We ran r2SCAN+rVV10 on the etch step (*N)2SiF2 + ClF3(g) → (*N)SiF3 + *N(ClF2) (ClF3 breaking the Si-N back bond; once the site has reacted with 1 HF) on amorphous Si3N4 surface bearing 4.3 fluorine atoms and 4.3 NH groups per square nanometer (Si site with initial bond lengths Si-F 1.58, 1.58 Å and Si-N 1.72, 1.74 Å, breaking the 1.72 Å bond, 1.16 nm² cell) (remark: this method missed its lab check on barriers; a lower path may exist; its edge-sharing tetrahedra may be unusually reactive; one patch of a glass that a learned potential made; one site of one small amorphous model; the surface is metastable, as it has a lower form) and found that its reaction barrier measured from the adsorbed initial state is 0.88 eV, its relative TS energy (separated reactants = 0) is 0.22 eV, its back-reaction barrier is 2.45 eV and its ΔE‡_overall (maximum of Ej − Ei with state j after state i) is 0.88 eV. When the reaction O-H* + Ga(NMe2)3 → O-Ga(NMe2)2* + HNMe2 (first ligand exchange) on hydroxylated (010) surface of β-Ga2O3 with terminal and bridging OH densities of 5.8 and 5.8 nm⁻², respectively (1.37 nm² slab cell) is calculated with r2SCAN+rVV10 (remark: this method missed its lab check on barriers; a higher saddle may lie on the way; the saddle covers only a later part of the step), the activation energy from the start of the reaction path is 0.31 eV, the saddle-point energy relative to the separated reactants is -1.70 eV and the overall activation energy, largest rise from any state to a later one, with desorption included is 0.31 eV. We ran HSE06-D3(BJ)//r2SCAN+rVV10 with a ωB97M-V cluster correction on the reaction O-H* + O-SiH2(NEt2)* → (O)2SiH2* + HNEt2 (later ligand exchange; following O-H* + SiH2(NEt2)2 → O-SiH2(NEt2)* + HNEt2; the grafted Si is bonded to one O of the surface) on α-cristobalite SiO2(101) with 4.9 single silanols per nm² (1.63 nm² cell) (remark: r2SCAN+rVV10 missed its lab check on barriers) and found that its activation energy is 0.60 eV and its reverse barrier from an intermediate is 0.92 eV. When the etch step *Ga + *NH2 + HF(g) + NH3(g) → *Ga-F + NH3(g) + NH3(g) (HF turning NH2 into NH3, with NH3 as the proton's relay) on GaN(0001) with every outermost Ga singly capped (NH2:NH3 = 3:1) (lateral cell area of 1.05 nm²) is calculated with r2SCAN+rVV10 (remark: not checked against measurements; the polar slab has an unscreened field), the activation barrier from an intermediate is 1.26 eV, the transition-state energy vs. reactants at infinite separation is -0.13 eV and the reverse barrier from an intermediate is 0.76 eV. When the reaction Ge2H6(g) → Ge2H5* + H* (dissociative adsorption; Ge2H5 goes to the Ge adatom and H to the Ge rest atom) at an adatom and the nearest rest atom (bare Ge and bare Ge) on clean Ge(111)-2×2 with adatoms (1.66 nm² cell) is calculated with rev-vdW-DF2//r2SCAN+rVV10 (remark: r2SCAN+rVV10 missed its lab check on barriers; a lower path may exist), the activation energy with respect to the adsorbed reactant is 0.93 eV, the saddle-point energy relative to the separated reactants is 0.58 eV, the reverse barrier height Eb,rev is 1.43 eV and the overall barrier height, largest energy difference between any state and a later, higher one is 0.93 eV. When the reaction NH2* → NH* + H* (decomposition of an adsorbed fragment; the group's H moves to a surface Si atom that is two bonds from its site, and its N atom bonds to a surface Si atom that is bonded to its site) at the two atoms of one dimer (Si-NH2 and Si-H) on otherwise clean silicon (001)-(2×1) surface (2.36 nm² slab cell) is calculated with HSE06-D3(BJ)//r2SCAN+rVV10 (remark: r2SCAN+rVV10 missed its lab check on barriers; a spin crossing wasn't calculated; its electronic state is in doubt), the activation barrier is 2.37 eV and the reverse barrier height Eb,rev is 1.71 eV. We ran rev-vdW-DF2//r2SCAN+rVV10 on the reaction O-H* + Zr(NMe2)4 → O-Zr(NMe2)3* + HNMe2 (first ligand exchange) on hydroxylated wurtzite ZnO(10-10) with 3.0 singly coordinated (terminal) OH, 3.0 bridging OH and 3.0 H2O per nm² (1.34 nm² slab cell) (remark: r2SCAN+rVV10 missed its lab check on barriers; a barrierless path may exist; a higher saddle may lie on the way; a lower path may exist; the saddle covers only a later part of the step) and found that its activation energy from the start of the reaction path is 0.22 eV, its saddle-point energy relative to the separated reactants is -1.13 eV and its overall activation energy, largest rise from any state to a later one, with desorption included is 0.22 eV. We ran r2SCAN+rVV10 on the reaction ZnEt2 → ZnEt* + Et* (dissociative adsorption) on clean (110) surface of Ta (1.23 nm² slab cell) (remark: this method missed its lab check on barriers) and found that its activation energy with respect to the adsorbed reactant is 0.01 eV, its saddle-point energy relative to the separated reactants is -2.02 eV and its reverse barrier height Eb,rev is 1.12 eV. When the reaction H2(g) + C2H5* → H* + C2H6(g) (exchange with a surface group; the molecule's H atom bonds to the surface group's C atom, and the rest of the molecule stays on the surface) at a surface In atom on otherwise clean InN(10-10) surface (next to an H-covered N atom, in-plane cell area 1.61 nm²) is calculated with rev-vdW-DF2//r2SCAN+rVV10 (remark: not checked against measurements), the activation energy with respect to the adsorbed reactant is 1.10 eV, the saddle-point energy relative to the separated reactants is 1.00 eV, the Ea,rev (from adsorbed products) is 1.13 eV and the overall activation energy, largest rise from any state to a later one, with desorption included is 1.10 eV. When the reaction SiH2Cl* → SiH2* + Cl* (decomposition of an adsorbed fragment; the group's Cl moves to a surface Si atom that is three or more bonds from its site, and its Si atom bonds to a surface Si atom that is two bonds from its site) at the two atoms of one dimer (Si-SiH2Cl and Si-Cl) on otherwise clean pseudomorphic Si0.5Ge0.5(001)-2×1 on Si (−2.0% in-plane strain) (2.36 nm² slab cell) is calculated with HSE06-D3(BJ)//r2SCAN+rVV10 (remark: r2SCAN+rVV10 missed its lab check on barriers; a state with two lone dangling bonds may have a lower, spin-polarized form; one random arrangement of the alloy; the reference surface relaxed to a lower form), the activation barrier is 0.60 eV and the reverse barrier height Eb,rev is 1.05 eV. We ran rev-vdW-DF2 on r2SCAN+rVV10 geometries on the reaction Si-Si + HCl → Si-Cl + H-Si of one molecule with one Si-Si bond in hydrogenated amorphous Si network (H12Si108) in which 10% of the atoms are H (at the bond with the lowest TS energy found) (remark: barely checked against measurements; a learned potential made the glass; probably about 0.2 eV too low, to judge by coupled cluster on molecules; the molecule may have easier ways to react; the attacked bond doesn't fully break) and found that its activation energy relative to the molecule's lowest-energy state next to the bond is 0.07 eV.